At the r2SCAN level, SrNi2Si2 (I4/mmm) shows a solar absorptivity of a planar surface of 34 %, a plasmonic FOM (−Re ε/Im ε) at 633 nm of 0.77, a reflectance at 633 nm of 68 %, a polarised reflectance contrast ΔR at 633 nm of 10 points and a ratio of the second-largest to the largest principal plasma energy of 1.
According to r2SCAN, Li₂Mg₄Ag₂Si₃ (Immm) has a solar absorptivity of a planar surface of 49 %, a plasmonic FOM (−Re ε/Im ε) at 300 nm of 0.91, a reflectance at 300 nm of 66 %, a visible light transmission (VLT) at 10 nm film thickness of 15 % and a polarised reflectance contrast ΔR at 300 nm of 5 points.
According to r2SCAN, BaPt₂B₂ (Cmcm) has a solar absorptivity of a planar surface of 65 %, a plasmonic FOM (−Re ε/Im ε) at 633 nm of 0.00, a reflectance at 633 nm of 20 % and a visible light transmission (VLT) at 10 nm film thickness of 68 %.
According to r2SCAN, CaLu₃Pd₄ (Im3̄m) has a solar absorptivity of a planar surface of 32 %, a plasmonic FOM (−Re ε/Im ε) at 633 nm of 1.55, a reflectance at 633 nm of 73 %, a visible light transmission (VLT) at 10 nm film thickness of 56 %, a polarised reflectance contrast ΔR at 633 nm of 0 points and an avg. imaginary dielectric constant from band-to-band transitions (800–2500 nm) of 14.4.
According to r2SCAN+rVV10, BaNiP (P6₃/mmc) has a solar absorptivity of a planar surface of 49 %, a plasmonic FOM (−Re ε/Im ε) at 633 nm of 0.12 and a reflectance at 633 nm of 55 %.
At the r2SCAN+rVV10 level, BaZnBi₂ (I4/mmm) shows a solar absorptivity of a planar surface of 51 %, a plasmonic FOM (−Re ε/Im ε) at 633 nm of 0.00 and a reflectance at 633 nm of 37 %.
At the r2SCAN level, KPt₆B₄ (P3̄m1) shows a solar absorptivity of a planar surface of 46 %, a plasmonic FOM (−Re ε/Im ε) at 633 nm of 0.03, a reflectance at 633 nm of 48 % and a visible light transmission (VLT) at 10 nm film thickness of 34 %.
According to r2SCAN, Mg₆TiAlB₄ (P6̄m2) has a solar absorptivity of a planar surface of 19 %, a plasmonic FOM (−Re ε/Im ε) at 532 nm of 1.22, a reflectance at 532 nm of 77 % and a visible light transmission (VLT) at 10 nm film thickness of 24 %.
According to r2SCAN, CaNi₂P₂ (I4/mmm) has a solar absorptivity of a planar surface of 50 %, a plasmonic FOM (−Re ε/Im ε) at 633 nm of 0.00, a reflectance at 633 nm of 43 %, a polarised reflectance contrast ΔR at 633 nm of 26 points, a ratio of the second-largest to the largest principal plasma energy of 0.83 and a visible light transmission (VLT) at 10 nm film thickness of 40 %.
At the r2SCAN level, Ni6Ga2B (Fm-3m) shows a solar absorptivity of a planar surface of 38 %, a plasmonic FOM (−Re ε/Im ε) at 633 nm of 0.60, a reflectance at 633 nm of 64 % and a visible light transmission (VLT) at 10 nm film thickness of 33 %.
At the r2SCAN+rVV10 level, InTaSe2 (P-6m2) shows a solar absorptivity of a planar surface of 53 %, a plasmonic FOM (−Re ε/Im ε) at 633 nm of 0.00, a reflectance at 633 nm of 45 %, a visible light transmission (VLT) at 10 nm film thickness of 49 % and a polarised reflectance contrast ΔR at 633 nm of 15 points.
At the r2SCAN level, PdCu₄Al₂ (R3̄m) shows a solar absorptivity of a planar surface of 22 %, a plasmonic FOM (−Re ε/Im ε) at 800 nm of 7.11, a reflectance at 800 nm of 95 %, a visible light transmission (VLT) at 10 nm film thickness of 65 %, a polarised reflectance contrast ΔR at 800 nm of 2 points and a ratio of the second-largest to the largest principal plasma energy of 1.